Simulation summary

B2GP-PLYP-D3(BJ)//ωB97X-D3(BJ) run on gaseous WCl5(NHMe), name: pentachloro(methylamido)tungsten (remark: not checked against measurements) finished: IE_v = 9.94 eV, vertical electron affinity = 3.22 eV, EA_adiab = 3.50 eV, anion vertical electron detachment energy (VEDE) = 3.62 eV
DFT (r2SCAN) run on S at the Σ13 (431)[-111] symmetric tilt grain boundary in fcc Cu, substituting on the most compressed Cu site, one solute atom per 0.98 nm² (remark: this method missed its lab check) finished: solute segregation energy, referenced to a substitutional site in bulk Cu (negative values favour segregation) = -0.14 eV
scalar-relativistic LDA run on lithium–palladium neutral-atom pair in isolation, lowest-energy electronic solution found, vs. two non-interacting atoms (remark: not checked against measurements) finished: two-body interaction energy at 0.35 Å separation = 816.1 eV, two-body interaction energy at 0.4 Å separation = 570.9 eV, two-body interaction energy at 0.45 Å separation = 408.2 eV, two-body interaction energy at 0.5 Å separation = 298.4 eV, two-body interaction energy at 0.6 Å separation = 168.7 eV, two-body interaction energy at 0.7 Å separation = 100.2 eV
ωB97M-V/SMD//B3LYP-D4 run on wet-etch step in which aqueous HF2⁻ cleaves the SiC or SiCO model cluster Si(CH2SiH3)2F-CH2SiH3 at the Si-C bond, 3 more waters included explicitly, 1 mol dm⁻³ etchant, proceeds directly with no adduct (remark: this method missed its lab check) finished: relative electronic energy of the pre-reactive complex (separated reactants set to zero) = -27.5 kJ/mol, electronic energy of the transition state relative to the separated reactants (Si-F forms, Si-C breaks and H transfer) = 101.3 kJ/mol, E_elec(PC) rel. to isolated reactants = -138.9 kJ/mol
rev-vdW-DF2 run on surface step N2H4* + O* → NH2NH* + OH* on an Mo(110) slab carrying 6.2 preadsorbed O atoms per nm², 1.12 nm² of surface per periodic cell finished: nitrogen-hydrogen distance in the activated complex (bond being broken) = 1.39 angstrom, H···O distance in the TS geometry (bond making) = 1.21 angstrom, magnitude of the imaginary vibrational wavenumber at the saddle point, slab kept rigid = 1281 cm^-1, net atomic Bader charges summed over the adsorbate in the transition state = -1.02 e, zero-point energy correction to the forward activation energy = -0.16 eV
r²SCAN+rVV10//rev-vdW-DF2 run on AlH3 adsorbed on Ru(0001) (remark: the same calculation in rev-vdW-DF2 missed its lab check) finished: surface binding energy of the adsorbate, E_b (negative if bound) = -4.17 eV, formation energy relative to Al(s) and H2(g) = -2.62 eV
r²SCAN + transition-state theory with a kT/h prefactor run on a Si dangling bond (backed by two Si and one O) near the interface of La-doped HfO2/SiO2 on Si(001), 0.5 Å into the Si from interface 1, the upper (001) face of Si against SiO2, total charge 0, reaction: Si• + H2 → Si-H + H (remark: one path at one site in one model; the released atom ends up bonded, not free; may include a change elsewhere in the stack; the same calculation in HSE06 missed its lab check) finished: common logarithm of the forward rate coefficient in s⁻¹, with zero-point correction, at 125 °C = 2.7, common logarithm of the forward rate coefficient in s⁻¹, with zero-point correction, at 400 °C = 7.1
ωB97X-D3(BJ) run on metathesis reaction PtCl2(CO)2 + Al(CH3)3 → Pt(CH3)Cl(CO)2 + Al(CH3)2Cl in the gas phase finished: length of the first reactant's platinum–chlorine bond undergoing reaction = 2.28 angstrom, Mayer bond order in reactant 1 of the Pt–Cl bond involved in the reaction = 0.81, Hirshfeld charge q_Pt in reactant 1 = 0.33 e, Al–C bond length (reacting bond, second reactant) = 1.96 angstrom, Mayer bond order in reactant 2 of the Al–C bond involved in the reaction = 1.05, Hirshfeld charge at the Al center of the second reactant = 0.59 e
DFT (LDA) run on polar o-phase of Hf0.5Zr0.5O2 (Pca2₁), (001) epitaxial film, biaxial strain of +3%, alloy modelled by one Hf16Zr16O64 SQS, spatially uniform switching by oxygen transit through the metal planes, via Pbcm (remark: not checked against measurements) finished: transition-state energy for polarization switching, relative to the initial polar state = 139.6 meV per formula unit, ½ΔP on switching, c-axis component = 69.7 μC/cm2
ωB97M-V//ωB97X-D3(BJ) run on gaseous Ru(CO)3(NH3), name: amminetricarbonylruthenium finished: C 2p character of the added electron's orbital in the geometry-optimised anion = 34 %, Ru 4d character of the added electron's orbital in the geometry-optimised anion = 28 %, O 2p character of the added electron's orbital in the geometry-optimised anion = 13 %, C 2s character of the added electron's orbital in the geometry-optimised anion = 9 %, proportion of the added electron's orbital lying outside the occupied shells of the free atoms at the optimized anion geometry = 13 %, rms radius of the added electron's orbital at the anion equilibrium geometry = 2.1 angstrom
r²SCAN-D4/SMD//B3LYP-D4 run on aqueous oxidation of the Si-H bond of Si(NH2)3-H (a cluster model of hydrogen-rich nitride or polysilazane) by peracetic acid, 3 additional explicit water molecules, 1 M etchant, stepwise oxidation (remark: this method missed its lab check; the change with temperature is unreliable; probably overstates the barrier, as another protonated group would leave first) finished: per-bond log10 TST rate (rate in s⁻¹) for 1 M etchant at T = 80 °C = 9.0
r²SCAN+rVV10 run on SiH3(NMe2) adsorbed on fluorinated bixbyite Y2O3(111), with 3.1 bridging F per nm², coverage 0.52 per nm², intact finished: net atoms-in-molecules (Bader) charge on the adsorbate = 0.06 e, change in vacuum level on adsorption = 0.14 eV